Calculated properties

r²SCAN+SOC gives orthorhombic La6LuSc (space group No. 25) (SL with (m, n) = (1, 1)) (remark: doubtful: it includes the strain energy of another functional's geometry) a formation energy of 0.05 eV/atom.